Simulation summary

Compound & Case & Functional & Remark & log k (base 10, k in s⁻¹) for the surface reaction from the adsorbed state at 250 °C \\
\hline
a-SiO$_2$ (4.1 OH/nm²) & reaction O-H* + Hf(NMe2)4 → O-Hf(NMe2)3* + HNMe2 (Hf(NMe2)4 = tetrakis(dimethylamido)hafnium) at a full inhibitor layer of methanesulfonic acid (bound by MeSO3H + OH* → CH3SO3* + H2O; 3.4 per nm²), cell footprint 1.45 nm², gas pressure set to 10 Pa & transition-state theory on rev-vdW-DF2//r2SCAN+rVV10 & not checked against measurements; from a constrained structure, not a true saddle; one patch of a glass that a learned potential made; the slab has a lower form; with estimated vibrations & -4.5 \\